Simulation summary

Fe5 Ni1 Pd1 Pt1 (Amm2, no. 38), under biaxial strain of +1% in the (001) plane / r2SCAN / electronic density of states near the Fermi level (within about 0.2 eV): 0.647 states/eV per atom / spin polarization near the Fermi level: -60.32 % / maximum site-projected spin moment: 3.010 Bohr magnetons
Cd1 Hg2 Mg1 Se4 (P-1, no. 2) / r2SCAN / lattice parameter along the a axis: 4.623 Å / b: 7.057 Å / lattice parameter c: 13.45 Å / density: 6.595 g/cm^3 / ⟨d_NN⟩: 2.530 Å / distance from mercury to the closest atom in its first coordination shell: 2.495 Å
As3 Ga3 In1 P1 (R3m, no. 160) / PBEsol / formation energy per atom: -0.29 eV atom⁻¹
Bi2 Pb1 S4 (Cmcm, no. 63) / r2SCAN (remark: doubtful) / optical extinction coefficient at a wavelength of 589 nm: 0.874
Ga1 In1 Na2 Se4 (I-4, no. 82) / PBEsol / minimum optical phonon frequency ω_min at the Γ point (imaginary modes negative): 47.53 1/cm / average high-frequency dielectric constant: 5.543 / mean long-wavelength refractive index: 2.354
Au1 Ru1 Ta4 (P4/mmm, no. 123) / PET-OMat-S (machine-learned potential) (remark: doubtful: it relaxed to a cell whose proportions differ from the given one's by over 8%) / elastic stiffness c44: 35.67 GPa / ν_H: 0.438 / polycrystalline longitudinal sound velocity: 3.785 km s⁻¹ / isotropic aggregate V_S: 1.261 km s⁻¹ / θ_D from the mean sound velocity: 164.3 K
Hg2 Pb3 Te6 Zn1 (Cm, no. 8) / SCAN (remark: doubtful: it includes the strain energy of another functional's geometry) / formation energy per atom: -0.23 eV atom⁻¹
Hf5RhCo4 (P4/mmm) / MACE-MPA-0 (machine-learned potential) / minimum optical phonon frequency ω_min at the Γ point (imaginary modes negative): 37.91 1/cm
Mg6Rh2Pt (P-3m1), -2% biaxial strain in the (0001) plane / PBEsol / electronic density of states near the Fermi level (within about 0.2 eV): 0.287 states/eV per atom / total energy per atom referenced to zero strain: 8.666 meV atom⁻¹ / mean in-plane stress σ_∥ (positive = tensile): -4.367 GPa
MoNi3 (Pmmn) / SevenNet-0 (machine-learned potential) / formation energy per atom: -0.16 eV atom⁻¹
Mo4 Ta1 W5 (P4/mmm, no. 123) / PBEsol (remark: doubtful) / electronic density of states near the Fermi level (within about 0.2 eV): 0.564 states/eV per atom
Ag1 Mn1 S4 Ti1 (Imma, no. 74), under biaxial strain of +1.5% in the (001) plane / r2SCAN / lattice parameter along the a axis: 7.178 Å / b: 7.295 Å / lattice parameter c: 10.52 Å / density: 4.087 g/cm^3 / ⟨d_NN⟩: 2.430 Å / distance from manganese to the closest atom in its first coordination shell: 2.417 Å
Cu3 Lu3 S5 Se1 (P31m, no. 157), sheared by +3% between the [1-100] and [11-20] axes / PBEsol / directionally averaged hole effective mass (harmonic mean): 0.382 m0 / total energy per atom referenced to zero strain: 2.480 meV atom⁻¹ / shear stress σ_s: 1.377 GPa
Au2InSn (Pmmn), started as Pmmn / OFR2 / average volume per atom: 22.1 Å^3/atom
ZnN6 (C2), -2% biaxial strain in the (001) plane / PET-MAD-S 1.6+D3(BJ) (machine-learned potential) / average volume per atom: 13.5 Å^3/atom
Pd3In2 (Fddd) / PBEsol / computed band gap E_g: 0.00 eV
BaSrAl4Se4Te4 (C222) / GW (G0W0@HSE06) / computed band gap E_g: 3.54 eV
Be1 Cd1 Pb2 Sn4 Te8 (Fmmm, no. 69) / PBEsol / average volume per atom: 29.6 Å^3/atom
Co1 Ga1 Ru1 Ta1 (F-43m, no. 216), under biaxial strain of +2% in the (111) plane / HSE06 / computed band gap E_g: 0.00 eV
Ag2 Hf1 S2 Se1 (C2/m, no. 12), uniaxial strain ∥ [010]: +1% / PBEsol / computed smallest valence-to-conduction band gap at the same k-point: 1.049 eV
Mg1 Pd3 (Pmmn, no. 59), at 6 GPa / PBEsol / electronic density of states near the Fermi level (within about 0.2 eV): 0.746 states/eV per atom
C46H26Br6N8O12 (P-1, no. 2), at 2 GPa / r²SCAN+D3(BJ) / computed band gap E_g: 1.40 eV
Hf1 Mg1 O6 Pb2 (F-43m, no. 216) / MACE-MPA-0 (machine-learned potential) / average volume per atom: 14.5 Å^3/atom
ordered ZnS0.25Se0.75 (Amm2, no. 38) / PBEsol / directionally averaged hole effective mass (harmonic mean): 0.289 m0